First-principles data

adsorbed NbCl₅ on clean CoSi₂(111) with a Si–Co–Si triple layer as the outermost layer, coverage 0.91 per nm², intact | rev-vdW-DF2 (remark: partly dissociated, with a bond stretched by over 18%; at best metastable, as a reacted form is lower in r2SCAN+rVV10) | shortest bond from adsorbate Nb to surface Co: 2.72 Å